First-principles data

Crystal; Case; Method; Remark; Result
bond scission in adsorbed CH₂CHCHCCH₂ yielding CH₂CCHCCH₂* + H* on the Ni/Si termination of NiSi(010) (Miller indices for b < a < c); -; r2SCAN+rVV10//rev-vdW-DF2; "the same calculation in rev-vdW-DF2 missed its lab check; only an estimate, as no saddle converged"; "ETS − EIS, with the adsorbed reactant as initial state 1.01 eV; TS energy vs. gas-phase reactant -2.93 eV"
surface decomposition of CH₃* to CH₂* + H* on the Si termination of tetragonal-phase MoSi₂(112); -; optB88-vdW//rev-vdW-DF2; "the same calculation in rev-vdW-DF2 missed its lab check; the surface itself rearranges"; ETS − EIS, with the adsorbed reactant as initial state 1.57 eV
TiN(100), N/Ti-terminated: cyclo[CH₂CH₂CH₂CH₂CH₂CH₂]* → cyclo[CH₂CH₂CH₂CH₂CH₂CH]* + H*; -; rev-vdW-DF2; this method missed its lab check; "ETS − EIS, with the adsorbed reactant as initial state 1.49 eV; TS energy vs. gas-phase reactant 1.02 eV"
the reaction MoO(NH3)* → Mo(NH3)* + O* on Mo/N-terminated β-Mo2N(001); -; rev-vdW-DF2; this method missed its lab check; ETS − EIS, with the adsorbed reactant as initial state 1.19 eV
reaction AlCpCl2* → AlCpCl* + Cl* on Al/Rh-terminated RhAl(110); -; r2SCAN+rVV10//rev-vdW-DF2; the same calculation in rev-vdW-DF2 missed its lab check; "ETS − EIS, with the adsorbed reactant as initial state 0.22 eV; TS energy vs. gas-phase reactant -2.77 eV"
CHNH₂(ads) → CHNH(ads) + H(ads) on the Pt(111) surface; -; rev-vdW-DF2; this method missed its lab check; ETS − EIS, with the adsorbed reactant as initial state 0.97 eV
reaction Ru(C2H5)Cp(CO)2* → RuCp(CO)2* + C2H5* on Ru(0001) precovered with 3.8 NH per nm²; slab area 1.59 × 10⁻¹⁴ cm² per cell; optB88-vdW//rev-vdW-DF2; the same calculation in rev-vdW-DF2 missed its lab check on clean surfaces' barriers; "ETS − EIS, with the adsorbed reactant as initial state 0.80 eV; TS energy vs. gas-phase reactant -1.45 eV; ETS(covered) − ETS(clean), both relative to the gas phase 0.70 eV"
the reaction Ru(tmm)* → Ru(CH2C(CH)CH2)* + H* on Al-terminated RuAl(100) precovered with 1.9 tmm per nm²; 1.07 nm² cell, tmm: trimethylenemethane; rev-vdW-DF2; "this method missed its lab check on clean surfaces' barriers; the barrier may be too low, as DFT didn't follow the whole path"; "ETS − EIS, with the adsorbed reactant as initial state 1.73 eV; ETS(covered) − ETS(clean), both relative to the gas phase -0.04 eV"
N(CH₃)₂ transfer from Al(N(CH₃)₂)3Cl* to the Al-terminated Al₃Ta(110) surface to give Al(N(CH₃)₂)2Cl* and N(CH₃)₂*; -; r2SCAN+rVV10//rev-vdW-DF2; "the same calculation in rev-vdW-DF2 missed its lab check; the barrier may be too low, as DFT didn't follow the whole path"; ETS − EIS, with the adsorbed reactant as initial state 0.31 eV
the reaction SiH2F* → SiHF* + H* on Ru/Si-terminated CsCl-type RuSi(110); -; r2SCAN+rVV10//rev-vdW-DF2; the same calculation in rev-vdW-DF2 missed its lab check; ETS − EIS, with the adsorbed reactant as initial state 0.66 eV
SiH₃OC(CH₃)(CHC(CH₃)(O))* → acac* + SiH₃* on Rh(211); acac: acetylacetonate; RPBE//rev-vdW-DF2; "a lower, chelated state may have been missed; the path may rise further; it probably has a faster way to split; only an estimate, as no saddle converged; further bonds break past the saddle"; ETS − EIS, with the adsorbed reactant as initial state 0.19 eV
reaction Ti(CH3CH(CH3)O)2* → Ti(CH3CH(CH3)O)* + CH3CH(CH3)O* on Si-terminated C49-TiSi2(021) (axes a < c < b); -; rev-vdW-DF2; "this method missed its lab check; the surface itself rearranges"; ETS − EIS, with the adsorbed reactant as initial state 0.53 eV